formula & system & method & remark & result \\
\hline
initially clean GaAs(110) after adsorption of 17.7 H atoms per nm² & removal of one surface atom as GaH3(g), 1.35 nm² cell & HSE06//r2SCAN+rVV10 & not checked against measurements; a rebuilt layer, which a real surface needn't reach; an upper bound & removal energy (at the easiest site found, with any ligands taken from the surface) 2.38 eV \\
a free-standing (-101) film of 8 cation layers cut from monoclinic (P21/c) HfO2 & with 5 H2O taken up on each face per 35 Å² cell & r2SCAN on r2SCAN+rVV10 geometries & not checked against measurements; some molecules are loosely bound and turn easily; sensitive to the arrangement of H & magnitude of the difference between its faces' vacuum levels 0.00 eV \\
Sr-doped t-HfO2 (P42/nmc) with 3.12% cation substitution, 1.56% charge-compensating and 1.56% uncompensated O vacancies per O site & stress-free, one quasi-random Hf31SrO62 cell & LDA & not checked against measurements; the tetragonal cell is distorted, and is tetragonal only on average & mean optical permittivity 5.33 \\
amorphous oxide of In and Zn in the atomic ratio 5:1 & O atom (bonded to 2 In and 1 Zn; 3.56 Å from the defect) at interstitial H (charge -1; as a hydroxyl; nearest metals Zn at 2.2 Å, In at 2.4 Å, In at 2.5 Å, In at 2.7 Å and In at 3.1 Å) & LAK on r2SCAN geometries & such values missed their lab check; a learned potential made the glass; the structure isn't a minimum in HSE06; it may ionize in a larger cell; metals trap two of the electrons, and in HSE06 such forms are almost never as stable as charge +1; includes a lasting rearrangement of the glass & quadrupole coupling C_Q of ¹⁷O 5.07 MHz \\